Simulation summary

WC gives the (110) surface of ZrTi2Nb6 (C2/m) (8.3 Å thick film) a work function Φ of 3.40 eV.
LDA predicts that a slab model of the (100) surface of YIr2P2 (film thickness ~8 Å, plane indexed on the ordered lattice, Pt replacing the outermost Ir atoms) has a work function Φ of 4.61 eV.
HSE gives the (110) surface of TaMo (Pmmm) (11.7 Å thick film) a work function Φ of 3.99 eV.
HISS predicts that the (100) surface of MoSi2-type Au2Al (8.3 Å thick film) has a work function Φ of 4.56 eV.
GGA-PBEsol gives the (010) surface of Pb3SSe2 (C2/c) (6.4 Å thick film) a work function Φ of 4.28 eV.
LDA predicts that the (311) surface of L12 VIr3 (6.9 Å thick film) has a work function Φ of 4.79 eV.
HSE gives the (010) surface of In5P2Sb3 (Immm) (11.5 Å thick film) a work function Φ of 4.40 eV.
LDA gives the (110) surface of W4Rh5Zn (P4/mmm) (7.8 Å thick film) a work function Φ of 4.64 eV.
r²SCAN gives a (101) film of Pt4Au (about 10 Å thick ({531} on the underlying cubic axes), with Ni for the outermost Pt) (remark: doubtful) a work function Φ of 4.83 eV.
PBEsol+SOC gives the (11-20) surface of Fe2Si (P-3m1) (3.9 Å film) a work function Φ of 4.80 eV.
GGA-PBEsol gives the (110) surface of Nb5S2 (I4/mmm) (9.5 Å film) a work function Φ of 4.17 eV.
r²SCAN gives the (110) surface of Sc6As2S (C2/m) (3.5 Å thick film) a work function Φ of 2.94 eV.
BEEF-vdW gives the (10-10) surface of LaAu2ZnGa2 (P-3m1) (11.4 Å thick film) a work function Φ of 4.53 eV.
HSE predicts that a slab model of the (111) surface of YbSn3 (approximately 11 Å thick) has a work function Φ of 3.82 eV.
r²SCAN predicts that the (111) surface of Sr2Ca6Ir (Fm-3m) (13.0 Å thick film) has a work function Φ of 2.74 eV.
HSE gives the (110) surface of Zr4CoPd (P4/mcc) (9.1 Å thick film) a work function Φ of 3.23 eV.
HISS+SOC predicts that the (100) surface of LaIr2SnSb (P4/nmm) (6.6 Å thick film) has a work function Φ of 4.03 eV.
HSE gives a slab model of the (100) surface of BaZnAl3 (approximately 13 Å thick) a work function Φ of 3.57 eV.
LDA gives the (100) surface of Co3Pt3Ni2 (Immm) (9.1 Å film) a work function Φ of 5.00 eV.
HSE predicts that the (100) surface of Zr2PdH2 (I4/mmm) (7.9 Å thick film) has a work function Φ of 3.87 eV.
GGA-PBEsol predicts that the (10-10) surface of CeAgPb (P63mc) (8.4 Å film) has a work function Φ of 4.32 eV.
GGA-PBEsol gives a slab model of the (100) surface of MgAgCu2 (approximately 10 Å in thickness, {110}-oriented in the parent tetragonal frame, gold in place of the outermost silver) a work function Φ of 4.12 eV.
vdW-DF-C09 gives the (110) surface of Ir2CoPt (P4mm) (3.8 Å thick film) a work function Φ of 5.23 eV.
GGA-PBEsol predicts that the (110) surface of MgTaPt2 (P4/mmm) (10.1 Å thick film) has a work function Φ of 4.52 eV.